A neutral silver-on-gold antisite in SnAg7Au3 (space group P3m1) (vs. pure elements, 33 atoms/cell) was studied in MACE-MPA-0 (machine-learned potential), where its formation energy E_f equals 0.10 eV.
A neutral nickel-on-germanium antisite in Ni2SrGe (space group P6_3/mmc) (vs. pure elements, 32 atoms/cell) was studied in r²SCAN, where its formation energy E_f equals 1.68 eV.
A neutral vacancy on the antimony sublattice in Cu2Pd5Sb (space group C2/m) (vs. pure elements, 32 atoms/cell) was studied in r²SCAN+SOC (remark: doubtful: it includes the strain energy of another functional's geometry), where its formation energy E_f equals 2.72 eV.
Neutral interstitial selenium in W2Se3Te (space group Pmm2) (vs. pure elements, 24 atoms/cell) was studied in LDA (remark: doubtful: it includes the strain energy of another functional's geometry), where its formation energy E_f equals 2.05 eV.
Within GGA-PBEsol, a neutral Li interstitial in Mg2CdHgTe4 (space group Amm2) (32-atom cell, from the pure elements) is found to have a formation energy E_f of -0.29 eV.
A neutral Hg vacancy (site 2 of 3) in Hg6S2Se3Te (space group P-4m2) (24-atom cell, from the pure elements) was studied in TM (remark: doubtful: it includes the strain energy of another functional's geometry), where its formation energy E_f equals 0.51 eV.
A neutral vacancy on the oxygen sublattice (3-fold site) in Bi2CuFeO6 (space group R3) (vs. pure elements, 40 atoms/cell) was studied in GGA-PBEsol (remark: not the ground state), where its formation energy E_f equals 2.10 eV.
Within r²SCAN+D3(BJ), a neutral titanium-on-niobium antisite in NbTi5C3N3 (space group P3m1) (vs. pure elements, 48 atoms/cell) is found to have a formation energy E_f of -1.32 eV.
A neutral vacancy on the arsenic sublattice in Al2InNAs2 (space group I-4m2) (vs. pure elements, 30 atoms/cell) was studied in MACE-MPA-0 (machine-learned potential) (remark: doubtful: it relaxed to a cell whose proportions differ from the given one's by over 8%), where its formation energy E_f equals 0.70 eV.
A neutral silicon-on-nickel antisite in NiSr2Si3 (space group Pmm2) (vs. pure elements, 24 atoms/cell) was studied in MS1 (remark: doubtful: it includes the strain energy of another functional's geometry), where its formation energy E_f equals 0.56 eV.
Within r²SCAN, a neutral V-on-Mo antisite (site 2 of 3) in TaVMo6 (space group P4/mmm) (32-atom cell, from the pure elements) is found to have a formation energy E_f of -0.12 eV.
Within HSE, neutral fluorine at an interstitial site in Zn5CdSeTe5 (space group P3m1) (vs. pure elements, 36 atoms/cell) (remark: doubtful: it includes the strain energy of another functional's geometry) is found to have a formation energy E_f of -1.38 eV.